Simulation summary

Crystal, System, Functional, Remark, Result
rutile TiO2–SiO2 with (100) superlattice ordering, "alternating 3 and 1 cation layers, stress-free, space group P2/m", r²SCAN+rVV10, not checked against measurements, mean bond length of Ti 1.942 Å; shortest bond of Ti 1.901 Å; effective coordination number of Ti 5.9; largest displacement of Ti from its ideal site 0.11 Å; mean bond length of Si 1.813 Å; shortest bond of Si 1.763 Å
rutile-type TiO2 with 1 substitutional Ba on the Ti sublattice and 1 vacancy on the O sublattice per 16-formula-unit cell, "space group P1, fully optimized lattice, most stable atomic arrangement found", r²SCAN+rVV10, not checked against measurements; the rutile cell is partly reconstructed; the rutile cell can't hold a distortion that may lower it, mean bond length of Ti 1.927 Å; shortest bond of Ti 1.735 Å; effective coordination number of Ti 5.2; largest displacement of Ti from its ideal site 1.93 Å; mean bond length of Ba 2.776 Å; shortest bond of Ba 2.505 Å
rutile-phase TiO2, "(111) epi layer, imposed strain = 25% of the fully clamped value on WO2, sp. gr. C2/c", r²SCAN+rVV10, not checked against measurements, mean bond length of Ti 1.954 Å; shortest bond of Ti 1.879 Å; effective coordination number of Ti 5.8; largest displacement of Ti from its ideal site 0.12 Å; largest displacement of O from its ideal site 0.01 Å
Gd-doped anatase TiO2 with 2 Gd substituting for Ti and 1 oxygen vacancy per 12 formula units, "space group P1, fully optimized lattice, most stable atomic arrangement found", r²SCAN+rVV10, not checked against measurements; the anatase cell is partly reconstructed, mean bond length of Ti 1.915 Å; effective coordination number of Ti 5.1; mean bond length of Gd 2.321 Å; effective coordination number of Gd 6.8
rutile-phase TiO2, "SG P42/mnm, σ_ij = 0", r²SCAN+rVV10, not checked against measurements, mean bond length of Ti 1.954 Å; shortest bond of Ti 1.945 Å; effective coordination number of Ti 6; largest displacement of Ti from its ideal site 0.00 Å; largest displacement of O from its ideal site 0.00 Å
anatase cell of 8 TiO2 units with aluminum replacing 2 of the titanium atoms and 2 Li in the interstices, "most stable configuration found, cell and ions fully relaxed, P-4m2 symmetry", r²SCAN+rVV10, not checked against measurements, mean bond length of Ti 1.948 Å; shortest bond of Ti 1.926 Å; effective coordination number of Ti 6; largest displacement of Ti from its ideal site 0.02 Å; mean bond length of Al 1.905 Å; shortest bond of Al 1.887 Å
Zr-doped rutile TiO2 (1 Zr replacing Ti in 8 formula units), "SG C2/m, σ_ij = 0", r²SCAN+rVV10, not checked against measurements, mean bond length of Ti 1.953 Å; shortest bond of Ti 1.873 Å; effective coordination number of Ti 5.8; largest displacement of Ti from its ideal site 0.15 Å; mean bond length of Zr 2.072 Å; shortest bond of Zr 2.060 Å
α-PbO2-type TiO2 with 1 Y for Ti and 1 P for Ti in 8 formula units, "lowest arrangement found, stress-free, space group C2", r²SCAN+rVV10, not checked against measurements; the α-PbO2-type cell is partly reconstructed; the α-PbO2-type cell's phonons weren't tested, mean bond length of Ti 1.924 Å; effective coordination number of Ti 5; mean bond length of Y 2.295 Å; effective coordination number of Y 7; mean bond length of P 1.551 Å; effective coordination number of P 4